| crystal | case | theory | remark | result |
|---|---|---|---|---|
| CHNH2 adsorbed on Ru(10-15) | - | rev-vdW-DF2 | - | net Bader charge on the adsorbate -0.20 e; work function change on adsorption (one adsorbate per 1.35 nm²) -0.48 eV; highest harmonic wavenumber of the adsorbate 3440 cm-1 |
| CH$_3$CH$_2$CHC/Mo(110) adsorption system | - | rev-vdW-DF2 | some starts fell apart, so it may be short-lived | net Bader charge on the adsorbate -1.09 e; work function change on adsorption (one adsorbate per 1.12 nm²) -0.40 eV; highest harmonic wavenumber of the adsorbate 3011 cm-1 |
| H2S adsorbed on TiN(111), with a full layer of O in the places of the next N, and H on one O in three | coverage 1.08 per nm², intact | r2SCAN+rVV10 | an idealized termination | net Bader charge on the adsorbate 0.03 e; work function change on adsorption 0.39 eV |
| SiH$_3$/W(110) adsorption system | - | rev-vdW-DF2 | - | net Bader charge on the adsorbate -0.51 e; work function change on adsorption (one adsorbate per 1.14 nm²) -0.14 eV; highest harmonic wavenumber of the adsorbate 2138 cm-1 |
| Ru/Si-terminated CsCl-structured RuSi(110) with adsorbed cyclo[CH$_2$CH$_2$CH$_2$CH$_2$CH$_2$CH] | - | rev-vdW-DF2 | - | net Bader charge on the adsorbate -0.51 e; work function change on adsorption (one adsorbate per 0.97 nm²) -0.91 eV; highest harmonic wavenumber of the adsorbate 2966 cm-1 |
| adsorbed RuO$_4$ on the clean (001) surface of C54-TiSi$_2$ | adsorbed without dissociation, 0.64/nm² | r2SCAN+rVV10 | partly dissociated, with a bond stretched by over 18%; the thin slab distorts; the surface is metastable, as it has a lower form; at best metastable, as a reacted form is lower in r2SCAN+rVV10; a bond of the surface opens; some Bader basins are ill defined | net Bader charge on the adsorbate -4.30 e |
| CH2C(O)CHC(CH2)O adsorbed on Rh(111) precovered with 6.0 O per nm² | 1.01 nm² cell | rev-vdW-DF2 | - | net Bader charge on the adsorbate -0.63 e; work function change on adsorption -0.57 eV; highest harmonic wavenumber of the adsorbate 3118 cm-1 |
| Sn(iPr)(NMe2)3 adsorbed on α-cristobalite SiO2(101) with 4.9 single silanols per nm² | adsorbed without dissociation, 0.61/nm² | r2SCAN+rVV10 | at best metastable, as a reacted form is lower in r2SCAN+rVV10 | net Bader charge on the adsorbate 0.16 e; vacuum level shift on adsorption -0.67 eV |
| SiH$_3$(ads) on Si-terminated MoSi$_2$(112), tetragonal phase | - | rev-vdW-DF2 | - | net Bader charge on the adsorbate 0.05 e; work function change on adsorption (one adsorbate per 1.24 nm²) 0.05 eV; highest harmonic wavenumber of the adsorbate 2142 cm-1 |
| (CH3)2AlCl adsorbed on Ge(100)-(2×1) with each dimer atom bonded to a single Cl | adsorbed without dissociation, 0.78/nm² | r2SCAN+rVV10 | at best metastable, as a reacted form is lower in r2SCAN+rVV10 | net Bader charge on the adsorbate 0.04 e; vacuum level shift on adsorption -0.21 eV |
| HfCl$_4$/a-HfO$_2$ (6.7 F nm⁻²) | adsorbed without dissociation, 0.84/nm² | r2SCAN+rVV10 | one small patch, and a learned potential made the glass; the surface is metastable, as it has a lower form; a bond of the surface opens | net Bader charge on the adsorbate 0.00 e; vacuum level shift on adsorption 0.76 eV |
| SiH4 adsorbed on Ir(111) precovered with 1.9 acac per nm² | 1.61 nm² cell, acac: acetylacetonate | rev-vdW-DF2 | an adsorbed state may be short-lived; it may split as it lands | net Bader charge on the adsorbate 0.00 e; work function change on adsorption 0.08 eV; highest harmonic wavenumber of the adsorbate 2197 cm-1 |
| CF$_2$ adsorbed at the bare (010) face of β-Ga$_2$O$_3$ | adsorbed without dissociation, 0.73/nm² | r2SCAN+rVV10 | the surface is metastable, as it has a lower form; at best metastable, as a reacted form is lower in r2SCAN+rVV10; a bond of the surface opens | net Bader charge on the adsorbate 0.14 e; vacuum level shift on adsorption 0.40 eV |
| OH adsorbed on Si-terminated MnP-type RhSi(011) (axes b < a < c) | - | rev-vdW-DF2 | - | net Bader charge on the adsorbate -0.80 e; work function change on adsorption (one adsorbate per 1.58 nm²) 0.04 eV; highest harmonic wavenumber of the adsorbate 3691 cm-1 |
| SiH$_4$/Si(110):H, with each top-layer Si bonded to a single H | adsorbed without dissociation, 0.80/nm² | r2SCAN+rVV10 | - | net Bader charge on the adsorbate 0.00 e; vacuum level shift on adsorption 0.00 eV |
| BCl adsorbed on Cu(111) | - | rev-vdW-DF2 | - | net Bader charge on the adsorbate -0.06 e; work function change on adsorption (one adsorbate per 0.9 nm²) -0.05 eV; highest harmonic wavenumber of the adsorbate 913 cm-1 |
| Cl atom adsorbed on the amorphous Al$_2$O$_3$ surface at 7.2 OH/nm² | at an adsorbate coverage of 0.90 per square nanometre | r2SCAN+rVV10 | one small patch, and a learned potential made the glass; the surface is metastable, as it has a lower form; a bond of the surface opens | net Bader charge on the adsorbate -0.33 e; vacuum level shift on adsorption 0.04 eV; magnitude of the adsorbate's Hirshfeld spin moment 0.58 μB |
| adsorbed SiH$_2$N(C(CH$_3$)(NCH(CH$_3$)$_2$))(CH(CH$_3$)$_2$) on CoSi$_2$(110) (Co/Si termination) | - | rev-vdW-DF2 | - | net Bader charge on the adsorbate -0.17 e; work function change on adsorption (one adsorbate per 1.62 nm²) -1.18 eV; highest harmonic wavenumber of the adsorbate 3082 cm-1 |
| CH$_3$NCH/TiSi(210) (Si termination, lattice parameters b < c < a) | - | rev-vdW-DF2 | - | net Bader charge on the adsorbate -1.31 e; work function change on adsorption (one adsorbate per 0.97 nm²) -0.45 eV; highest harmonic wavenumber of the adsorbate 2992 cm-1 |
| RuCp2 adsorbed on bare GaN(10-10) | adsorbed without dissociation, 1.01/nm² | r2SCAN+rVV10 | partly dissociated, with a bond stretched by over 18% | net Bader charge on the adsorbate 0.22 e; vacuum level shift on adsorption -1.02 eV |
| Rh(cyclo[CCHCHCHCH])(CO)2 adsorbed on Al/Rh-terminated RhAl(110) | - | rev-vdW-DF2 | - | net Bader charge on the adsorbate -1.57 e; work function change on adsorption (one adsorbate per 1.77 nm²) 0.01 eV; highest harmonic wavenumber of the adsorbate 3093 cm-1 |
| AlEt3 adsorbed on a free monolayer of MoS2 | adsorbed without dissociation, 0.72/nm² | r2SCAN+rVV10 | - | net Bader charge on the adsorbate 0.01 e; vacuum level shift on adsorption 0.11 eV |